Formula  System  Method  Remark  Result
methylated amorphous SiO2 (a model of SiOCH), with 2.8 Si-CH3 and 1.4 OH per nm²  (diisopropylamino)silane adsorbed, 1.45 nm² cell, gas at 10 Pa  transition-state theory on rev-vdW-DF2//r²SCAN+rVV10  not checked against measurements; one patch of a glass that a learned potential made; the slab may have a lower form  log10(θ) at adsorption-desorption equilibrium for the intact molecule, 250 °C, reactions ignored -8.8
freestanding HfO2 membrane with (011) faces and 8 cation layers, derived from the polar oIII polymorph (Pca2_1)  polarization along c, 1 F⁻ adsorbed on the positive surface and 1 O replaced by F on the negative surface per 37 Å² cell  r²SCAN+rVV10  not checked against measurements; rough, as the bare film leaves this phase  E(modified film + released H2O) − E(bare film + consumed HF), per pair of charges added to the faces -2.463 eV
H at an interstitial site in amorphous In-Ga-Zn oxide (In:Ga:Zn = 1:2:1 at. ratio)  -  HSE06 (relaxed in HSE06)  a learned potential made the glass; probably too shallow; leaves out levels buried in the valence band  σ_sites of the occupied KS H level, charge -1 0.17 eV
amorphous InGaZnO4 (cooled at 270 K/ps)  In atom (bonded to 6 O at 2.09 to 2.38 Å), defect-free, quenched sample 6  r²SCAN with semicore states  such values missed their lab check, which had only other elements; a learned potential made the glass  C_Q(¹¹⁵In) 206 MHz
reaction Mo((CH3)3CN)2(N(CH3)2)2* → Mo((CH3)3CN)2(N(CH3)2)* + N(CH3)2* on Mo(110) precovered with 9.1 O per nm²  1.75 nm² surface supercell  RPBE//rev-vdW-DF2  the layer rearranges into a higher form than its reference, and a lower one may exist; the saddle has no imaginary mode on a rigid slab; the reactant is unbound in this method, so this means little; the top lies below the separated reactants or products  activation barrier relative to the adsorbed reactant -0.48 eV
gas-phase ion-pair formation e⁻ + SiHMeCl → SiMeCl⁺ + H⁻ + e⁻  -  CCSD(T)//ωB97X-D3(BJ)  not checked against measurements  thermodynamic energy threshold E_thr at 0 K 10.32 eV
the reaction AlH2(N(CH3)3)* → AlH2* + N(CH3)3* on Ru(0001)  -  non-spin-polarized r²SCAN+rVV10//rev-vdW-DF2 in VASP  the same calculation in rev-vdW-DF2 missed its lab check; these minima needn't be the lowest  forward barrier height from the neighboring reactant-side minimum to the saddle point 1.556 eV; intrinsic reverse barrier from the local minimum adjoining the transition state on the product side 0.595 eV
atomic Cl adsorbed on bare β-Mo2N(001)  coverage of 0.69 nm⁻²  r²SCAN+rVV10  the surface is metastable, as it has a lower form; a bond of the surface opens  surface deformation energy 0.11 eV; interaction energy of the deformed adsorbate and surface -4.55 eV; non-local van der Waals contribution to the adsorption energy -0.14 eV; change in zero-point energy upon adsorption 0.03 eV; highest adsorbate harmonic frequency 275 cm^-1